Calculated properties

Q: What does transition-state theory on r2SCAN+rVV10 give for tetrakis(tert-butoxo)hafnium adsorbed on a full inhibitor layer of (dimethylamino)trimethylsilane (bound by SiMe3(NMe2) + H* → SiC3H9* + C2H7N; 2.8 per nm²), less one molecule per cell, on a-SiO₂ (4.1 OH/nm²) (in-plane cell area 1.45 nm²) (remark: not checked against measurements; one patch of a glass that a learned potential made; the slab has a lower form; with estimated vibrations)?
A: The Arrhenius activation energy of molecular desorption (250 °C) is 0.84 eV, the log10 of the prefactor of molecular desorption in s⁻¹ (250 °C) is 20.8, the log10 of the rate constant of molecular desorption in s⁻¹ (150 °C) is 10.8 and the log10 of the rate constant of molecular desorption in s⁻¹ (250 °C) is 12.7.

Task: estimate the LAK on r2SCAN geometries result for a Zn atom (bonded to 4 O; 2.45 Å from the defect) at interstitial H (charge -1; as a hydroxyl; nearest metals Zn at 2.5 Å, In at 2.5 Å, In at 2.5 Å, In at 2.7 Å and Zn at 2.9 Å) in amorphous phase of In-Ga-Zn-O with 4:2:3 cation stoichiometry (remark: such values missed their lab check; a learned potential made the glass; it may ionize in a larger cell; metals trap two of the electrons, and in HSE06 such forms are almost never as stable as charge +1).
Answer: quadrupole coupling C_Q of ⁶⁷Zn 28.0 MHz

Task: estimate the rev-vdW-DF2 result for adsorbed CH₃C(C)CH₂ on Ir(111).
Answer: net Bader charge on the adsorbate -0.36 e, work function change on adsorption (one adsorbate per 1.03 nm²) -0.66 eV and highest harmonic wavenumber of the adsorbate 3022 cm-1

Task: estimate the transition-state theory on r2SCAN+rVV10 result for an individual Cu ad-atom on Cu(100) whose topmost layer has one in four atoms replaced by Ga (remark: not checked against measurements; the added element's arrangement is assumed; the prefactor is assumed, and may be tenfold off).
Answer: rate per path of exchange with a surface atom (25 °C) 930 s⁻¹, rate per path of exchange with a surface atom (100 °C) 79000 s⁻¹, rate per path of exchange with a surface atom (250 °C) 1.2e+07 s⁻¹ and rate per path of exchange with a surface atom (400 °C) 2.1e+08 s⁻¹

Q: What does r2SCAN+rVV10 give for an O atom (bonded to C, and to Al of the surface; accepting an H bond from O) of intact adsorbed acetylacetone (enol) on amorphous Al2O3 with 7.2 OH per nm² (coverage 0.90 per nm²) (remark: one small patch, and a learned potential made the glass; the surface is metastable, as it has a lower form)?
A: The bond length O-C is 1.29 Å, the bond length O-Al (to the surface) is 1.96 Å, the hydrogen-bond length from H to its acceptor (accepted from O) is 1.58 Å and the height above the adsorbate-free surface's top heavy atom is -0.1 Å.

Task: estimate the transition-state theory on rev-vdW-DF2//r2SCAN+rVV10 result for the etch step (*Ge)2(*SiH)GeH + HCl(g) → (*Ge)2(*SiH)GeCl + H2(g) (HCl replacing H) on Si₀.₅Ge₀.₅(100)-(2×1) surface, each dimer atom capped by one H (1.22 nm² slab cell) (remark: r2SCAN+rVV10 missed its lab check on barriers; one random arrangement of the alloy).
Answer: log10 of the rate of crossing the barrier in s⁻¹ (from the gas at 1 Torr, per free site, 25 °C) -11.0, log10 of the rate of crossing the barrier in s⁻¹ (from the gas at 1 Torr, per free site, 250 °C) -4.7, log10 of the rate of crossing the barrier in s⁻¹ (from the gas at 1 Torr, per free site, 600 °C) -1.3, log10 of the rate constant of crossing the barrier in s⁻¹ (from the adsorbed state, 25 °C) -4.6 and log10 of the rate constant of crossing the barrier in s⁻¹ (from the adsorbed state, 250 °C) 2.8

Task: estimate the PBEsol + Boltzmann transport with a constant relaxation time result for Y₂C₃ (I4̄3d, cubic) (r2SCAN-relaxed structure) (remark: the same calculation in r2SCAN missed its lab check on Hall coefficients for a constant mean free path).
Answer: ordinary weak-field Hall coefficient at 295 K (negative if electron-like) 20.6 ×10⁻¹⁰ m³/C

Q: What does HSE06 on r2SCAN geometries give for a Zn atom (bonded to 4 O at 1.97 to 2.05 Å) in amorphous phase of In-Ga-Zn-O with 2:3:1 cation stoichiometry (pristine, quenched model 2) (remark: such values missed their lab check; a learned potential made the glass)?
A: The quadrupole coupling C_Q of ⁶⁷Zn is -8.7 MHz.

Task: estimate the ωB97M-V without VV10//ωB97X-D3(BJ) result for gaseous HfCl2(NMe2) (name: dichloro(dimethylamido)hafnium).
Answer: dipole moment 3.03 D

Q: What does LAK on r2SCAN geometries give for an O atom (neighbours Zn at 1.90 Å (which has 4 O), Zn at 1.94 Å (4 O), In at 2.08 Å (4 O); 3.11 Å from the defect) at an O vacancy (charge +1; the missing O was bonded to 3 In; nearest metals In at 2.1 Å, In at 2.2 Å, In at 2.6 Å, In at 3.3 Å and Zn at 3.5 Å) in amorphous phase of In-Ga-Zn-O with 2:1:2 cation stoichiometry (remark: a learned potential made the glass; this form is never the stable one in HSE06)?
A: The net s spin on the atom (in its PAW sphere) is 0.005 electrons and the net p spin on the atom (in its PAW sphere) is 0.052 electrons.

Q: What does ωB97X-D3(BJ) give for gaseous GaH3⁻ (doublet, anion of: gallium trihydride)?
A: The Hirshfeld charge on the Ga atom is -0.32 e, the Hirshfeld charge on each H atom is -0.23 e, the Hirshfeld spin population on the Ga atom is 0.86 and the Hirshfeld spin population on each H atom is 0.05.

Task: estimate the r²SCAN result for chlorine incorporated in place of oxygen in an amorphous In-Zn-O network (In-to-Zn ratio of 1 to 2) (threefold O site in the pristine host, with Zn at 1.88 Å and In at 2.03 and 2.05 Å) (remark: a learned potential made the glass; not checked against measurements; one site in one model; the ion has left its site, so it's more like an interstitial near a neutral vacancy; includes a lasting rearrangement of the glass; in a larger cell the conduction band may take its electrons).
Answer: transition level below conduction band (+1/-1) -0.70 eV

Q: What does r2SCAN+rVV10 on rescaled rev-vdW-DF2 geometries give for Sn-substituted W(100) (one host atom replaced in the top layer) (remark: the same calculation in rev-vdW-DF2 missed its lab check on pure metals)?
A: The substitution energy (Sn taken from solid α-Sn, W returned to solid W) is -1.98 eV and the segregation energy (from the like site 4.6 Å deep, negative if this site is favored) is -4.11 eV.

Q: What does rev-vdW-DF2 give for the reaction Nb(N(CH3)2)2* → Nb(N(CH3)2)* + N(CH3)2* on Si-terminated NbSi2(10-12) (remark: this method puts whole depositions too far uphill)?
A: The reaction energy (each species adsorbed separately) is -0.22 eV.

Q: What does r2SCAN+rVV10//rev-vdW-DF2 give for the decomposition of surface-bound BBB to surface-bound B2 and boron adatom on Mo(321) (remark: the same calculation in rev-vdW-DF2 missed its lab check)?
A: The activation barrier from the adsorbed reactant is 1.24 eV.

Task: estimate the binary-encounter-Bethe (BEB) theory on Hartree-Fock orbitals with an ωB97M-V threshold result for gaseous RhCp(thf) (name: (cyclopentadienyl)(tetrahydrofuran)rhodium) (remark: not checked against measurements; Hartree-Fock's electronic state may differ from DFT's).
Answer: total electron-impact ionization cross section at 8 eV 0.596 Å², total electron-impact ionization cross section at 10 eV 1.69 Å², total electron-impact ionization cross section at 12 eV 3.07 Å², total electron-impact ionization cross section at 15 eV 5.72 Å², total electron-impact ionization cross section at 20 eV 11.3 Å² and total electron-impact ionization cross section at 30 eV 19.8 Å²

Task: estimate the rev-vdW-DF2 result for the reaction SiCl3OH* → SiCl3* + OH* on Si-terminated tetragonal WSi2(112) (remark: the saddle is mainly another motion than the bond's breaking).
Answer: O-Si distance in the transition state (breaking bond) 1.70 Å, magnitude of the transition state's imaginary frequency (rigid slab) 19 cm-1, net Bader charge on the adsorbate in the transition state -0.39 e and zero-point correction to the forward barrier -0.01 eV

Task: estimate the B3LYP-D4/C-PCM with no outer waters result for [AsCl₃] in water (singlet trigonal-pyramidal species).
Answer: zero-point energy 8.9 kJ/mol, harmonic wavenumber of the symmetric stretch of the bonds to As 369 cm-1 and coordination number of As 3

Task: estimate the RPBE//r2SCAN+rVV10 result for 4H-SiC(0001), with one H on each top Si atom, after adsorbing 24.4 O per nm² (0.98 nm² slab cell) (remark: a rebuilt layer, which a real surface needn't reach; on the hexagonally stacked one of this polytype's two terraces; r2SCAN+rVV10 missed its lab check on level shifts).
Answer: shift of the vacuum level from the unmodified surface (against the potential deep in the slab) -0.45 eV

Q: What does PBE0-D3(BJ)/SMD//B3LYP-D4 give for aq. HO₂⁻ oxidation of SiH₂F-GeH₃ (Si-Ge bond, cluster model for SiGe) (1 M etchant, +3 explicit H2O, multi-step oxidation) (remark: this method missed its lab check; the change with temperature is unreliable; another path, with a much lower barrier, may be taken instead; ωB97M-V's barriers for Ge and SiGe are far above those from measured etch rates)?
A: The log10 of the Eyring rate per bond in s⁻¹ (80 °C, 1 mol/L of etchant) is 8.3.

Q: What does r2SCAN-D4/SMD//B3LYP-D4 give for the wet-etch step in which HF in water breaks the Si-Sn bond of the SiGeSn cluster model SiF₃-SnH₃ (3 additional explicit H₂O, etchant at 1 mol L⁻¹, associative reaction path) (remark: this method missed its lab check)?
A: The Gibbs energy barrier at 25 °C (largest rise from the reactants or any minimum reached first) is 43.5 kJ/mol and the log10 of the Eyring rate per bond in s⁻¹ (25 °C, 1 mol/L of etchant) is 5.2.

Q: What does PBE0-D3(BJ)//ωB97X-D3(BJ) give for the gas-phase dissociative electron attachment e⁻ + MoOCl(OEt) → MoO(OEt)⁻ + Cl (remark: not checked against measurements)?
A: The thermochemical threshold energy at 0 K is 3.52 eV.

Q: What does r²SCAN give for the polar Pca2₁ phase of Hf₀.₅Zr₀.₅O₂ with 3.12 cat.% Ge and 3.12 cat.% Ti (zero pressure, one Hf₁₅Zr₁₅GeTiO₆₄ SQS) (remark: not checked against measurements)?
A: The mean optical permittivity is 4.90.

Q: What does r2SCAN+rVV10 give for a free-standing (001) film of 6 cation layers cut from tetragonal (P42/nmc) HfO2 (indexed on a 3.6 × 3.6 × 5.2 Å cell, at -1.5% biaxial strain, bare) (remark: not checked against measurements; the k-mesh can miss a band edge)?
A: The electron affinity (from the bulk band edge, mean of both faces) is 3.16 eV.

Q: What does RPBE ΔSCF on r2SCAN+rVV10 geometries give for an F atom (bonded to Si; one of 2 alike) of intact adsorbed SiF2 on bare RuAl(110) (coverage 1.00 per nm²) (remark: not checked against measurements)?
A: The core-level F 1s binding-energy shift (relative to F bonded to Si in gaseous SiF2, after adding the adsorbate-free surface's work function) is -3.57 eV.

Q: What does RPBE//rev-vdW-DF2 give for the reaction CH3OH* → CH3* + OH* on Rh(111) precovered with 1.9 acac per nm² (1.57 nm² cell, acac: acetylacetonate) (remark: the clean surface's cell may differ in width)?
A: The energy of the transition state less that on the clean surface, both relative to the gas is 0.01 eV.

Task: estimate the HSE result for a native C interstitial in cubic diamond (C) (most stable configuration of each charge state).
Answer: relaxation volume (charge -1, Fermi level at the valence band top) 10.7 Å³, relaxation volume (charge -1, Fermi level at the conduction band bottom) 9.8 Å³, slope of the formation energy with tensile biaxial strain in the (001) plane (charge -1, Fermi level at the valence band top, minimum over orientations) -852 meV/%, slope of the formation energy with tensile biaxial strain in the (001) plane (charge -1, Fermi level at the valence band top, maximum over orientations) -138 meV/%, slope of the formation energy with tensile strain under uniaxial stress along [110] (charge -1, Fermi level at the valence band top, minimum over orientations) -422 meV/% and slope of the formation energy with tensile strain under uniaxial stress along [110] (charge -1, Fermi level at the valence band top, maximum over orientations) -68 meV/%

Task: estimate the RPBE on rescaled r2SCAN geometries result for a free-standing (112̄0) slab, 0.44 nm thick, of TaN (P6̄m2, hexagonal) (3-layer slab at 300 K, current in the [11̄00] direction) (remark: not checked against measurements).
Answer: ballistic conductance per width 3.20 G₀/nm, ballistic conductance per cross-sectional area 0.558 ×10¹⁵ S/m², ratio to the bulk's ballistic conductance per area 13.5, ratio to the bulk's conductivity (at the same constant relaxation time) 14.7 and share of the ballistic conductance in the majority spin channel 40 %

Task: estimate the r2SCAN+rVV10 result for wz-GaN:Mg,Ti with 8.33% Mg and 8.33% Ti as percentages of all cation sites ((0001) film, +2% epitaxial strain, one Ga₄₀Mg₄Ti₄N₄₈ SQS supercell, single-domain state).
Answer: clamped-ion piezoelectric constant e33 -0.80 C/m², internal-strain part of the piezoelectric constant e33 2.15 C/m² and clamped-ion elastic constant C33 400 GPa

Task: estimate the r²SCAN result for Si occupying one Hf site in a monoclinic HfO₂(010) stack with Mo(110) top and bottom electrodes and extra O at an areal density of 5.6 nm⁻² (interface 1, m-HfO₂ side, 3.1 Å from the electrode's surface plane, site bonded to 7 O, 9.4×10¹³ /cm²) (remark: one site in one model; includes another atom's leaving its site).
Answer: number of Bader electrons that the electrode gains from the defect -0.10, length of the Si atom's shortest bond, to O 1.65 Å and Bader charge of the Si atom 3.29 e

Task: estimate the DD-PBE0 on r2SCAN geometries result for an excess Ba atom dissolved in fluorosilicate glass (SiOF) at 7% F (E_F at midgap) (remark: not checked against measurements; the glass is a bond-switching model).
Answer: most stable charge state 2 e

Task: estimate the rev-vdW-DF2//r2SCAN+rVV10 result for the reaction [C6H6N]H* + HfCl4 → [C6H6N]HfCl3* + HCl at a full inhibitor layer of aniline (bound by aniline → aniline*; 1.8 per nm²) on clean platinum (111) surface (in-plane cell area 1.67 nm²) (remark: not checked against measurements).
Answer: reaction energy (from the separated reactants to the separated products) 0.84 eV